## VTaHfC3 (C2/c, no. 15)
DFT-PBE results
DOS within ~0.4 eV of EF: 0.421 states/eV per atom

## ReWMo2O12 (I4mm)
DFT-PBEsol results
DOS within ~0.4 eV of EF: 0.139 states/eV per atom

## HfTa3O8 (Cmmm)
DFT-PBEsol results
remark: doubtful
DOS within ~0.4 eV of EF: 0.799 states/eV per atom

## Cr2OSe (P-4m2, no. 115), spin-unpolarized
DFT (LDA) results
DOS within ~0.4 eV of EF: 1.190 states/eV per atom